Calculated properties

Al2BP3 (No. 119) (+4.5% shear strain between [001] and [110]) was studied in r2SCAN (remark: without LO-TO splitting), where its ω_max(Γ) equals 653 cm^-1.
Pd5Pt (P4/mmm) was studied in HSE06 (remark: doubtful: it relaxed to a cell whose proportions differ from the given one's by over 8%; without LO-TO splitting), where its ω_max(Γ) equals 222 cm^-1.
Within r2SCAN, Be2SnSiAs4 (No. 82) (-0.8% biaxial strain in the (110) plane) is found to have a strain energy Es of 1.421 meV/atom and an average in-plane stress (tensile positive) of -1.411 GPa.
Within PBEsol, BaSm2O3 (P-3m1) (on the lattice of BaLa2O3) is found to have an average nearest-neighbor distance ⟨dNN⟩ of 2.535 Å and an average nearest-neighbor distance at the 6-coordinate Sm site of 2.511 Å.